We ran PET-MAD-S 1.6 (machine-learned potential) on Ga3AlN4 (P3m1) and found that its frequency of the lowest Γ-point optical mode (negative values denote imaginary frequencies) is 110.0 cm⁻¹.

We ran EAM (force field) on MoAg (R3̄m) and found that its frequency of the lowest Γ-point optical mode (negative values denote imaginary frequencies) is 78.03 cm⁻¹.

When Si2GeSn (P3m1) is calculated with DFT (PBE), the frequency of the lowest Γ-point optical mode (negative values denote imaginary frequencies) is 57.42 cm⁻¹.

We ran DFT-LDA on RuNi (P4/mmm) ([001]–[100] shear strain: +4.5%) and found that its frequency of the lowest Γ-point optical mode (negative values denote imaginary frequencies) is 168.0 cm⁻¹.

We ran SevenNet-0 (machine-learned potential) on CaTiO2Se (Pmm2) (remark: doubtful: it relaxed to a cell whose proportions differ from the given one's by over 8%) and found that its frequency of the lowest Γ-point optical mode (negative values denote imaginary frequencies) is -169.1 cm⁻¹.

When B2 TiRu (Pm3̄m) (under biaxial strain of +3.6% in the (111) plane) is calculated with DFT (PBEsol), the frequency of the lowest Γ-point optical mode (negative values denote imaginary frequencies) is 195.6 cm⁻¹.

We ran DFT-LDA on MgAg₂ (Immm) (-2.25% [001] uniaxial strain) and found that its frequency of the lowest Γ-point optical mode (negative values denote imaginary frequencies) is 109.3 cm⁻¹.

We ran PET-OMat-S+D3(BJ) (machine-learned potential) on SnBi₂Sb₂Te₇ (P3̄m1) and found that its frequency of the lowest Γ-point optical mode (negative values denote imaginary frequencies) is 18.43 cm⁻¹.

We ran DFT (r2SCAN) on MoWO6 (P4/mmm) (+1% biaxial strain in the (001) plane) and found that its frequency of the lowest Γ-point optical mode (negative values denote imaginary frequencies) is -427.2 cm⁻¹.

We ran GFN1-xTB (tight binding) on a 2D sheet of ordered MoS₀.₅Se₁.₅ (+1.5% in-plane biaxial strain) and found that its frequency of the lowest Γ-point optical mode (negative values denote imaginary frequencies) is 89.48 cm⁻¹.

When a 2D sheet of GaSe (εyy = +3%, other strain components zero, y in-plane and ⊥ shortest lattice vector) is calculated with MACE-MPA-0 (machine-learned potential), the frequency of the lowest Γ-point optical mode (negative values denote imaginary frequencies) is 54.89 cm⁻¹.

We ran DFT (PBE) on rhombohedral Bi (R3̄m) (under an applied pressure of 6 GPa) and found that its frequency of the lowest Γ-point optical mode (negative values denote imaginary frequencies) is 58.91 cm⁻¹.

When PdNiGe2 (P21/m) is calculated with PET-OMat-S (machine-learned potential), the frequency of the lowest Γ-point optical mode (negative values denote imaginary frequencies) is 86.13 cm⁻¹.

We ran MACE-MPA-0 (machine-learned potential) on Au2BiScO4 (P-3m1) and found that its frequency of the lowest Γ-point optical mode (negative values denote imaginary frequencies) is 34.69 cm⁻¹.

We ran rev-vdW-DF2 on 1T-TiSe2 (P-3m1) (+1.6% biaxial strain in the (0001) plane) and found that its frequency of the lowest Γ-point optical mode (negative values denote imaginary frequencies) is 137.3 cm⁻¹.

We ran PET-MAD-S 1.6+D3(BJ) (machine-learned potential) on BaAuTeF (P4/nmm) and found that its frequency of the lowest Γ-point optical mode (negative values denote imaginary frequencies) is -31.15 cm⁻¹.

We ran SevenNet-0+D3(BJ) (machine-learned potential) on Zn₄SnSiO₈ (F4̄3m) and found that its frequency of the lowest Γ-point optical mode (negative values denote imaginary frequencies) is 83.08 cm⁻¹.

When LiNbO3-type MgSnO₃ (-1% [0001] uniaxial strain) is calculated with PET-OMat-S (machine-learned potential), the frequency of the lowest Γ-point optical mode (negative values denote imaginary frequencies) is 179.0 cm⁻¹.

We ran rigid-ion Morse (force field) on Mg₂GeO₄ (P3̄m1) and found that its frequency of the lowest Γ-point optical mode (negative values denote imaginary frequencies) is 47.70 cm⁻¹.

We ran PET-OMat-S (machine-learned potential) on YSc₂N₃ (I4/mmm) (under biaxial strain of +2.4% in the (001) plane) and found that its frequency of the lowest Γ-point optical mode (negative values denote imaginary frequencies) is -61.20 cm⁻¹.

We ran MACE-MPA-0+D3(BJ) (machine-learned potential) on RbNaO₈Br₂ (R3m) and found that its frequency of the lowest Γ-point optical mode (negative values denote imaginary frequencies) is -126.2 cm⁻¹.

We ran PET-MAD-S 1.6 (machine-learned potential) on NbMoN₂ (R3̄m) (remark: doubtful: it relaxed to a cell whose proportions differ from the given one's by over 8%) and found that its frequency of the lowest Γ-point optical mode (negative values denote imaginary frequencies) is -291.5 cm⁻¹.

We ran PET-MAD-S 1.6 (machine-learned potential) on GeSnO4 (P21/c) and found that its frequency of the lowest Γ-point optical mode (negative values denote imaginary frequencies) is 140.3 cm⁻¹.

We ran PET-OMat-S+D3(BJ) (machine-learned potential) on Al5PAs4 (I-4) (-4.5% biaxial strain in the (001) plane, other dimensions held) and found that its frequency of the lowest Γ-point optical mode (negative values denote imaginary frequencies) is 98.63 cm⁻¹.